DFT results

CCSD(T)//PBE0-D3(BJ) gives the gas-phase reaction GaI3 + NH3 → GaI2(NH2) + HI (remark: not checked against measurements) a 298 K reaction enthalpy of 75.9 kJ/mol.
RPBE//r2SCAN+rVV10 predicts that the etch step (*O)Si(CH3)3 + HF(g) → *OH + SiF(CH3)3(g) (HF breaking the last Si-O back bond) on α-cristobalite SiO2(101) with 2.4 -OSi(CH3)3 nm⁻² and 2.4 OH nm⁻² (cell area 1.63 nm²) (remark: r2SCAN+rVV10 missed its lab check on barriers) has an E(TS) − E(adsorbed state) of 1.22 eV, a TS energy relative to separated reactants of 1.23 eV and an activation energy of the reverse reaction, measured from the adsorbed products of 2.57 eV.
harmonic transition-state theory on rev-vdW-DF2 gives the reaction O3* → O2* + O* on Rh(111) precovered with 9.9 O per nm² (1.01 nm² cell) (remark: this method missed its lab check on clean surfaces' barriers; the layer rearranges into a higher form than its reference, and a lower one may exist; it may split as it lands; the saddle has no imaginary mode on a rigid slab; the search may have missed a lower arrangement of the layer) a log10(k_f/s⁻¹) at 200 °C of 10.6, a log10(k_f/s⁻¹) at 300 °C of 11.0 and a log10(k_f/s⁻¹) at 400 °C of 11.2.
harmonic transition-state theory on r2SCAN+rVV10//rev-vdW-DF2 gives the reaction Ni(CH3N(CH3)CH2C(CH3)O)(dmap)* → Ni(dmap)* + CH3N(CH3)CH2C(CH3)O* on Ni/Si-terminated NiSi(111) (dmap: 1-dimethylamino-2-propoxide) (remark: the same calculation in rev-vdW-DF2 missed its lab check on barriers; the saddle has no imaginary mode on a rigid slab; the surface itself rearranges; further bonds break past the saddle) a log10(k_f/s⁻¹) at 200 °C of 9.7, a log10(k_f/s⁻¹) at 300 °C of 10.4, a log10(k_f/s⁻¹) at 400 °C of 10.9 and a log10 of the site-normalized backward rate constant in s⁻¹ at unit coverages, 300 °C of -7.9.